formula	symmetry	case	theory	remark	result
Sn₃Y	Fm3̄m, cubic	at p = 1 GPa	r2SCAN+D3(BJ)+SOC	-	computed band gap 0.00 eV
STe₃Ti₂	-	nanosheet, biaxial strain ε∥ = +3%	DFT-PBEsol	doubtful	work function 5.18 eV